Computed values

formula; case; method; remark; potential energy (relative to the slab at rest and the projectile far away) [eV]
fluorinated (-111) surface of monoclinic HfO2 with 18.3 fluorine atoms per square nanometer; one impact of a neutral 75 eV Ar atom, incident along the normal, aimed at a point 0.1 Å from the highest Hf atom, on a line that passes 0.54 Å from F 1.8 Å above the top and 0.10 Å from Hf at the top, slab at 0 K, at the moment of the greatest force on the projectile; r2SCAN+rVV10 on r2SCAN geometries; "not checked against measurements; one trajectory, not a mean"; 22.23
β-Si3N4(0001) carrying 6.0 nm⁻² NH2 and 6.0 nm⁻² NH, NH2-to-Cl exchanged at 6.0 nm⁻²; one impact of a neutral 25 eV Ar atom, incident along the normal, aimed at a point 0.1 Å from the highest Si atom, on a line that passes 1.00 Å from Cl 1.7 Å above the top and 0.10 Å from Si 0.1 Å below the top, slab at 0 K, at the moment of the greatest force on the projectile; RPBE on r2SCAN geometries; "not checked against measurements; one trajectory, not a mean"; 9.36
bare Si0.5Ge0.5(100)-p(2×2) with asymmetric dimers; one impact of a neutral 50 eV Ar atom, incident at 55° from the normal, on a line that passes 0.66 Å from Si 3.0 Å below the top and 1.91 Å from Si 1.8 Å below the top, slab at 0 K, at the moment of the greatest force on the projectile; PBEsol on r2SCAN geometries; "not checked against measurements; one trajectory, not a mean"; 16.24
bare a-Al2O3; one impact of a neutral 35 eV Ar atom, incident along the normal, aimed at a point 0.1 Å from the highest Al atom, on a line that passes 0.10 Å from Al 0.5 Å below the top and 1.69 Å from O at the top, slab at 0 K, at the moment of the greatest force on the projectile; PBEsol on r2SCAN geometries; "not checked against measurements; one trajectory, not a mean; a learned potential made the glass"; 17.16
single WS2 sheet; one impact of a neutral 25 eV Ar atom, incident along the normal, on a line that passes 0.49 Å from S at the top and 1.42 Å from W 1.6 Å below the top, slab at 0 K, at the moment of the greatest force on the projectile; RPBE on r2SCAN geometries; "not checked against measurements; one trajectory, not a mean"; 12.39
Mo(110) covered by a half-monolayer O adlayer in threefold hollows, (2×1) periodicity; one impact of a neutral 50 eV Ar atom, incident along the normal, on a line that passes 0.97 Å from Mo 0.1 Å below the top and 1.70 Å from Mo at the top, slab at 0 K, at the moment of the greatest force on the projectile; r2SCAN+rVV10 on r2SCAN geometries; "not checked against measurements; one trajectory, not a mean"; 24.13
bare (100)-oriented TiN surface; one impact of a neutral 50 eV Ar atom, incident at 75° from the normal, on a line that passes 1.63 Å from N at the top and 1.45 Å from Ti 0.2 Å below the top, slab at 0 K, at the moment of the greatest force on the projectile; PBEsol on r2SCAN geometries; "not checked against measurements; one trajectory, not a mean"; 3.24
amorphous SiO2 with Si-CH3 at a density of 4.1 nm⁻²; one impact of a neutral 25 eV H atom, incident along the normal, aimed at a point 0.1 Å from the highest Si atom, on a line that passes 1.28 Å from H 1.7 Å above the top and 1.40 Å from C 0.8 Å above the top, slab at 0 K, at the moment of the greatest force on the projectile; r2SCAN; "not checked against measurements; the pseudopotentials make the closest collision's repulsion too low; one trajectory, not a mean; a learned potential made the glass"; 23.45